First-principles data

(100)-oriented CuSn2GaO4 surface (C2/m), 5.6 Å slab; r²SCAN+D3(BJ)-ATM; ionization energy 4.57 eV
(110)-oriented CaMg5La4 surface (P4/mmm), 11.1 Å slab; HSE; vacuum work function 3.08 eV
HfTa2Se6 (C2/m), sheet, 2 layers; HISS; calculated E_gap 0.00 eV
(110)-oriented Ti4FeRh surface (P4/mmm), 8.5 Å slab; HSE12+SOC; D(E) averaged from about 0.2 eV below to about 0.2 eV above E_F 0.536 states/eV per atom
(11-20)-oriented Hf2ZrN2 surface (R3m), 6.4 Å slab; r²SCAN; γ_surf 2.39 J/m2
Cd4Zn2Se5Te (P3m1), Br_{Se} center (site 2 of 5), 1 in every 15 substituted; vdW-DF-C09 (remark: doubtful: it includes the strain energy of another functional's geometry); ΔE_sub 0.40 eV
PtAl3InGa (I212121); r²SCAN; ρ 6.725 g/cc; average nearest-neighbor distance 2.583 Å; a 6.068 Å; cell length b 6.072 Å; c 12.35 Å; average distance between Al and its 10 nearest neighbours 2.884 Å
(010)-oriented TlCNS surface (Pbcm), 16.7 Å slab; HSE; calculated minimum vertical band gap 3.178 eV
MnFe8 (I4/mmm); PBEsol+DMFT; maximum long-time d-shell magnetic moment in the paramagnetic phase 1.748 μB; max. d-shell μ_inst 2.593 μB
(100)-oriented Si2CGe surface (C2), 12.0 Å slab; rMS-RPBEl; calculated minimum vertical band gap 0.644 eV
cubic aluminum arsenide, Ir_{Al} center, 1 in every 27 substituted; AM05 (remark: doubtful); net spin magnetic moment per cell 0.247 μB; highest spin moment of any atom 0.089 μB
Cd3Zn3S2Se4 (P3m1), neutral V_{S} center (next to 4 Cd), 48-atom supercell, elemental reference states; GGA-PBEsol; formation energy 2.62 eV
Ca6InO8 (Fm-3m), neutral V_{O} center (6-fold site), 30-atom simulation cell; GGA-PBEsol; D(E) averaged from about 0.4 eV below to about 0.4 eV above E_F 0.024 states/eV per atom
(101)-oriented ordered Rb2S0.5Se0.5 surface (P4/mmm), 18.0 Å slab; HSE; calculated minimum vertical band gap 2.567 eV
(11-20)-oriented RbK4CuSb2 surface (R-3m), 11.8 Å slab; r²SCAN; average nearest-neighbor distance 3.086 Å; film thickness (nucleus to nucleus) 9.789 Å; minimum interatomic distance 2.476 Å
In5GaP3As3 (Pm), neutral Ga_{i} center, 24-atom supercell, elemental reference states; vdW-DF-cx (remark: doubtful: it includes the strain energy of another functional's geometry); formation energy 1.99 eV
(110)-oriented ordered Ba0.5Ca0.5Au surface (P4/mmm), 10.6 Å slab; HSE; vacuum work function 2.54 eV
MgSc2Co (P4/mmm); PBEsol+DMFT; maximum long-time d-shell magnetic moment in the paramagnetic phase 0.459 μB; max. d-shell μ_inst 1.474 μB
(11-20)-oriented MgSc4PdCu2 surface (R-3m), 11.7 Å slab; r²SCAN; γ_surf 1.25 J/m2
CrAs2 (Pnn2), neutral O interstitial, 36-atom cell; r²SCAN (remark: doubtful); net spin magnetic moment per cell 0.143 μB; highest spin moment of any atom 2.699 μB
YCu4Zn2 (I4/mmm), neutral V_{Cu} center, 28-atom simulation cell; r²SCAN; D(E) averaged from about 0.4 eV below to about 0.4 eV above E_F 0.413 states/eV per atom
Hf6GaSb2 (P-62m); HSE (remark: doubtful: it includes the strain energy of another functional's geometry); E_form -0.60 eV/atom
(100)-oriented BZrN2Cl surface (I-4m2), 3.9 Å slab; r²SCAN (remark: doubtful); film thickness (nucleus to nucleus) 7.357 Å
half-Heusler ZrPdGe (F-43m), (110) surface, 6.5 Å film; HISS (remark: doubtful); vacuum work function 4.06 eV